Computed values

HSE06 on r²SCAN geometries predicts that a Ga atom (neighbours O at 1.87, 1.90 and 1.91 Å; nearest metal Zn at 2.81 Å; 1.32 Å from the defect) with the most spin in its sphere at an O vacancy (charge +1; the missing O was bonded to 2 In and 1 Ga; nearest metals Ga at 1.3 Å, In at 2.3 Å, In at 3.0 Å, Zn at 3.1 Å and Zn at 3.6 Å) in amorphous InGaZnO₄ quenched at 270 K/ps (remark: not checked against measurements; a learned potential made the glass; it may ionize in a larger cell; this method's Ga and In couplings were 30 to 70% too small in two measured radicals; the isotropic part lacks core polarization; this form is never the stable one in HSE06) has an A_iso(⁶⁹Ga) of 3028 MHz, a smallest-magnitude principal value of the ⁶⁹Ga hyperfine tensor of 2957 MHz, a ⁶⁹Ga HFC tensor principal value of intermediate magnitude of 2960 MHz and a largest-magnitude principal component of the gallium-69 hyperfine interaction of 3167 MHz.